BaIrIn2 (#160) by r²SCAN -> lattice constant a 4.691 Å, lattice parameter c 17.97 Å
Rh5Sn3 (#65), Ag substituting for Rh (Ag_Rh) (next to 6 Rh and 6 Sn), on 1 of 20 sublattice sites by r²SCAN -> lattice constant a 7.364 Å, unit cell dimension b 8.419 Å, lattice parameter c 4.161 Å, avg. dopant–NN distance (12 neighbors) 2.889 Å, per-atom volume change ΔV/V_0 0.951 %